With r²SCAN, we obtain for In2O3 (No. 206) (bixbyite-type structure, in tension along [110], other stresses relaxed) a transverse strain along [001] at 15% tensile strain of -4.9 %, a transverse strain along [001] at 16.2% tensile strain of -5.3 % and a transverse strain along [001] at 17.5% tensile strain of -5.5 %.
Calculations on an ordered monolayer of the sulfonic acid C8H18O3S (R-SO3H → RSO3* + H*, R = octyl, H* on a surface anion) on bare tetragonal SrTiO3(001), TiO2-ended with rev-vdW-DF2 (remark: not checked against measurements; a small difference, which magnifies errors) yield an energy change per molecule added on taking the packing density from 2.20 to 3.30 per nm² (negative if energy is released) of -3.4 eV and an energy change per molecule added on taking the packing density from 3.30 to 4.95 per nm² (negative if energy is released) of -1.3 eV.